Calculated properties

Formula	Space group	Case	Theory	Remark	Result	experiment
RuSrTeO₆	P312	under uniaxial strain of -1.6% in the [0001] direction	HSE06	without LO-TO splitting	highest optical phonon frequency at Γ 699 cm^-1	-
CsVS2	C2/c	-	PET-OMat-S (machine-learned potential)	-	heat of formation -1.14 eV atom⁻¹	-
ZnCa₂NSb	P4/mmm	-	vdW-DF3-opt2	-	computed band gap 0.00 eV	-
TaCoGe	P4/nmm	-	r2SCAN+rVV10	-	average volume per atom 13.8 A^3/atom	-
AlSb	P42/mnm	-	evGW0@r2SCAN	-	computed band gap 1.52 eV	AlSb (sphalerite, F-43m): band gap = 1.58 eV (300 K, indirect)
CsKNa2Te2	P4mm	-	PBEsol	-	bulk modulus B0 17 GPa	-
BiPb₂Cd₂As₃	C2	-	PET-MAD-S 1.6 (machine-learned potential)	without LO-TO splitting	highest optical phonon frequency at Γ 196 cm^-1	-
CuRuHfMg	F4̄3m	-	HSE06	-	near-Fermi-level density of states (DOS, window half-width ≈ 0.2 eV) 0.564 states/eV per atom; average Fermi velocity 5.209 10⁵ m/s; G_VRH 42.61 GPa; aggregate Young's modulus Y (VRH) 115.8 GPa; C11 169.3 GPa; C12 120.8 GPa	-
ZnCa₄O₅	I4	-	PBEsol	-	computed band gap 3.26 eV	-
ScFBrI	R3m	-	r2SCAN+D3(BJ)	-	maximum zone-centre phonon frequency ω_max of the modelled cell 331.7 cm^-1	-
PbO (lead(II) oxide)	P6₃/mmc	-	PBEsol	-	ρ 10.62 g/cm3; mean nearest-neighbor separation 2.601 Å; a-axis lattice constant 3.540 Å; c lattice constant 6.433 Å; mean O-site bond distance (CN = 6) 2.601 Å	PbO (red, P4/nmm): density = 9350 kg/m³ (298 K)
Al₂Ni₂Ge	P3̄m1	-	MACE-MPA-0 (machine-learned potential)	-	C44 80.79 GPa; Poisson's ratio (Voigt–Reuss–Hill average) 0.276; longitudinal acoustic velocity (polycrystalline average) 6.407 km/s; transverse acoustic velocity vT in polycrystalline form 3.566 km/s; Debye temperature derived from elastic moduli 492.9 K	-
NiPtCo₄	P6/mmm	under 9 GPa pressure	HSE06	-	near-Fermi-level density of states (DOS, window half-width ≈ 0.2 eV) 0.328 states/eV per atom; spin polarization near the Fermi level -36.96 %; largest local magnetic moment (spin contribution) 2.215 μB	-
HgPb₅Se₃Te₃	P3m1	-	HSE06	-	heat of formation -0.43 eV atom⁻¹	-
Mg₂Cs₂PSb	P4mm	-	HSE06	-	computed Eg^dir 1.647 eV	-
AlZn₂AgO₄	I4̄2m	-	PBEsol	-	average volume per atom 12.1 A^3/atom	-
ZrTiSSe₃	P3m1	constrained to the TiMoSSe₃ lattice	HSE06+D3(BJ)	-	computed band gap 0.00 eV	-
SnTaTi₂	Fm3̄m	-	HSE06	doubtful: it includes the strain energy of another functional's geometry	heat of formation -0.21 eV atom⁻¹	-
Cd2OS	Pnma	-	SevenNet-l3i5 (machine-learned potential)	-	heat of formation -0.74 eV atom⁻¹	-
CaSr₂BaTe₄	P2/m	-	LDA	doubtful: it includes the strain energy of another functional's geometry	heat of formation -1.70 eV atom⁻¹	-
Pd₃Hf	Pm3̄m	-	LDA	without LO-TO splitting	highest optical phonon frequency at Γ 212 cm^-1	-
ordered Ba₀.₅Ca₀.₅Te	P4/mmm	constrained to the SrCaTe₂ lattice	BLYP	-	computed band gap 1.82 eV	-
NbSn2PtSe8	P2/m	on the lattice of NbSn2PtS8	r²SCAN	-	near-Fermi-level density of states (DOS, window half-width ≈ 0.4 eV) 0.304 states/eV per atom	-
SP₂O₆F₂	P3̄	-	rVV10	-	harmonic mean of the directional hole effective masses 5.215 mₑ; G_VRH 25.87 GPa; aggregate Young's modulus Y (VRH) 61.14 GPa; C11 104.5 GPa; C12 16.75 GPa	-